Sc5ZrAu4 [P4/mmm]
functional: r²SCAN
average net Bader charge per Sc atom: 1.53 e
average net Bader charge per Zr atom: -0.83 e
average net Bader charge per Au atom: -1.71 e

Ca2Mg3Pd [R-3m]
functional: r²SCAN
(ρλ)_max (worst transport axis): 14.6 ×10⁻¹⁶ Ω m²

C5H4AgF3N2O3S [C2/c]
functional: r²SCAN+rVV10
avg. Bader vol. (F): 15.1 Å3

YIrZn11 [C2/m]
functional: r²SCAN
hyperbolic window width: 0.00 eV
average interband contribution to Im(ε) in the 800–2500 nm range: 53

C7H10CuO10 [P-1]
functional: r²SCAN+rVV10
O 2p PDOS per atom integrated over occupied states: 4.7
VBM-referenced center of mass of the occupied O 2p partial DOS: -4.27 eV

TaNb4Sb4 [I4/m]
functional: r²SCAN
principal component of the electric field gradient at the tantalum site: -12.7 ×10²¹ V/m²
Ta quadrupolar asymmetry parameter ηQ: 0.00
magnitude of e²qQ/h at the Ta site: 976 MHz
position of the highest-frequency peak in the tantalum NQR spectrum: 209 MHz
principal component of the electric field gradient at the niobium site: -4.38 ×10²¹ V/m²
Nb quadrupolar asymmetry parameter ηQ: 0.02

La4IrPTe2 [P2/m]
functional: r²SCAN+rVV10
closest La–Ir contact distance: 2.82 Å
closest La–P contact distance: 2.96 Å
closest La–Te contact distance: 3.25 Å

Sc2ZnIn3 [Fmmm]
functional: r²SCAN
Sc-3d N(EF) per eV per Sc atom: 0.90
Zn-3d N(EF) per eV per Zn atom: 0.011
In-5s N(EF) per eV per In atom: 0.023
In-5p N(EF) per eV per In atom: 0.21

Ba5Zn5Ga2 [C2/m]
functional: r²SCAN
Ga 4p PDOS per atom integrated over occupied states: 3.6
centre of gravity of the occupied Ga 4p states with respect to the Fermi energy: -1.56 eV

BaMgGa3 [Cmcm]
functional: r²SCAN
Ba 5p PDOS per atom integrated over occupied states: 5.9
centre of gravity of the occupied Ba 5p states with respect to the Fermi energy: -13.40 eV
Ga 4s PDOS per atom integrated over occupied states: 1.2
centre of gravity of the occupied Ga 4s states with respect to the Fermi energy: -6.22 eV
Ga 4p PDOS per atom integrated over occupied states: 2.7
centre of gravity of the occupied Ga 4p states with respect to the Fermi energy: -2.17 eV

ThRhSiH [P4/nmm]
functional: r²SCAN
interband contribution to ε2 at 3 eV: 14
interband contribution to ε2 at 5 eV: 10

Sc3RhAl2 [P4/mmm]
functional: r²SCAN
remark: metallic, and in good metals electrons carry most of the heat
K/G: 2.31
longitudinal wave speed cL: 5.91 km/s
transverse sound velocity: 3.10 km/s
mean sound velocity vm: 3.46 km/s
TD: 391 K
κ_min: 0.97 W/(m K)